Computed values

formula; symmetry; system; experiment; functional; remark; surface energy γ [J/m²]
(010) monoclinic ZnCd3SSe3 surface; Cm, no. 8; t_film = 4.2 Å; -; WC; doubtful: it includes the strain energy of another functional's geometry; 0.31
Cd2V2O7; C2/m; (110) surface, 11.1 Å film; -; TPSS; doubtful: it includes the strain energy of another functional's geometry; 0.35
(11-20) trigonal ordered Mg0.5Zn0.5O surface; P3m1, no. 156; t_film = 9.8 Å; -; PBEsol; -; 1.23
(010) orthorhombic HfSiO4 surface; Cmmm, no. 65; t_film = 6.5 Å; -; PET-OMAD-S+D3(BJ) (machine-learned potential); -; 1.45
(110) tetragonal ordered Sn0.5Ge0.5O2 surface; I41md, no. 109; t_film = 9.4 Å; -; PBE+D3; doubtful: it includes the strain energy of another functional's geometry; 1.05
Sc4InN5; I4/m; (001) surface, 4.5 Å film; -; PET-OMAD-S (machine-learned potential); -; 1.14
(11-20) CuPt-ordered In0.5Ga0.5Sb surface; R3m, no. 160; t_film = 6.7 Å; -; LDA; doubtful: it includes the strain energy of another functional's geometry; 0.57
(010) orthorhombic TaYSi2 surface; Pmc21, no. 26; t_film = 15.9 Å; -; PBEsol; -; 1.74
Ag2NiSn; Pmn21; (100) surface, 6.8 Å film; -; PBEsol; -; 0.98
(100) orthorhombic Al3P2As surface; Pmn21, no. 31; t_film = 5.9 Å; -; RPBE; doubtful: it includes the strain energy of another functional's geometry; 0.77
(100) tetragonal ZrO2 surface; -; t_film = 3.6 Å; ZrO2 (tetragonal, P42/nmc): mean surface energy = 0.9 J/m² (nanostructure, surface enthalpy, nanocrystalline samples, area from XRD crystallite size, oxide melt solution calorimetry); vdW-DF-cx; doubtful: it includes the strain energy of another functional's geometry; 1.15
(110) monoclinic Mo4Nb3 surface; C2/m, no. 12; t_film = 4.4 Å; -; PBEsol; -; 3.07
(100) orthorhombic TiSi surface; Cmmm, no. 65; t_film = 7.2 Å; -; PBEsol; -; 1.74
(11-20) wurtzite InSb surface; -; t_film = 7.0 Å; -; PBE+D3; -; 0.46
(001) monoclinic PtCo surface; P2/m, no. 10; t_film = 12.9 Å; -; PBEsol; -; 2.07
(100) monoclinic WGeSi surface; C2/m, no. 12; t_film = 16.0 Å; -; PBEsol; -; 2.26
MoSi2-type Au2Al; I4/mmm; (110) surface, 9.4 Å film; -; PET-OMAD-S (machine-learned potential); -; 0.78
(100) tetragonal Al2GaAs3 surface; I-4m2, no. 119; t_film = 6.0 Å; -; PBE; doubtful: it includes the strain energy of another functional's geometry; 0.70
(10-10) trigonal PtCrTe4 surface; P-3m1, no. 164; t_film = 10.3 Å; -; PET-OMat-S (machine-learned potential); -; 0.54
(10-10) epsilon-TaN surface; P-62m, no. 189; t_film = 7.5 Å; -; PBE; doubtful: it includes the strain energy of another functional's geometry; 2.88
(110) rock-salt TiC surface; -; t_film = 15.3 Å; TiC (Fm-3m): mean surface energy = 1.19 J/m² (face); PBEsol; doubtful: it includes the strain energy of another functional's geometry; 3.93
(010) β-Ga2Se3 surface; Cc, no. 9; t_film = 18.0 Å; -; PBE; -; 0.30
(110) cubic CaHF surface; F-43m, no. 216; t_film = 7.6 Å; -; PBE+D3(BJ); -; 0.76
(0001) hexagonal close-packed Lu surface; -; t_film = 10.7 Å; -; PBE; doubtful: it includes the strain energy of another functional's geometry; 1.28